DFT results

crystal; theory; remark; energy per atom referenced to the Amm2 structure [meV per atom]
rhombohedral BTO; PBEsol+U; doubtful: it includes the strain energy of another functional's geometry; 0.62